formula & space group & case & theory & remark & result \\
\hline
alpha-zinc(II) sulfate & - & O$_{i}$ center, at the chemical potential limit most favorable to the defect & r²SCAN with HSE06 band edges & By its imaginary polar vibration the perfect crystal would distort at 0 K, and these numbers are for the undistorted form & defect formation energy ΔH$_{D}$,q (q = +2, E$_{F}$ = E$_{V}$) 0.85 eV \\
NASICON-type BaZr$_{4}$(PO$_{4}$)$_{6}$ & - & mobile holes (h⁺) & HSE06+SOC & The holes are so heavy that they may hop rather than move in bands, which the calculation assumes & (S²σ/τ)_max at T = 300 K 4.9 ×10¹⁰ W/(m K² s); (S²σ/τ)_max at T = 600 K 6.0 ×10¹⁰ W/(m K² s); (S²σ/τ)_max at T = 900 K 6.7 ×10¹⁰ W/(m K² s) \\
theta-Al2O3 & C2/m & Hf on Al's site next to a vacancy of O & HSE06 & - & pair binding energy (E$_{F}$ at midgap, positive if bound) -0.04 eV; pair binding energy (E$_{F}$ at the CBM, positive if bound) 1.26 eV; pair binding energy (neutral pair from neutral constituents, positive if bound) 1.15 eV \\
BaLa2Rh & R3m & - & r2SCAN & - & ρ × λ (worst axis) 70.5 ×10⁻¹⁶ Ω m² \\
ScHfFeIr & F$\bar{4}$3m & - & r²SCAN+SOC & - & magnetocrystalline anisotropy constant -8.11 MJ/m³; magnetic anisotropy ΔE -3.3 meV per magnetic atom \\
Zr4PdPt & P4/mcc & - & r2SCAN & - & platinum electric field gradient (V$_{zz}$) -11.6 ×10²¹ V/m²; quadrupole asymmetry parameter for platinum 0.00 \\
C$_{26}$H$_{12}$N$_{4}$S$_{2}$ & P$\bar{1}$ & - & r²SCAN+rVV10 shifted to the HSE06 gap & - & n(589 nm) 2.49 \\
KFe$_{3}$Cl$_{8}$ & C2/m & - & r2SCAN & - & spin-wave stiffness 112 meV Å²; exchange stiffness coefficient 0.72 pJ/m \\
Cu$_{3}$TaSe$_{2}$S$_{2}$ & Cmm2 & - & GW (G0W0@r²SCAN) & - & theoretical energy gap 2.80 eV \\
Sr$_{3}$P$_{4}$(100) (Fdd2)/ThOTe(001) (P4/nmm) & - & - & r²SCAN+rVV10 & - & work of separation W$_{sep}$ 0.31 J/m^2 \\
NbCoNi & Cmcm & - & r2SCAN & - & Weiss temperature θ$_{W}$ -330 K \\
MnO(SeO4) & C2/c & - & r²SCAN+SOC & - & Mn orbital moment for magnetization along [301] -0.014 μ_B; orbital magnetic moment of manganese with spins along the b axis -0.016 μ_B \\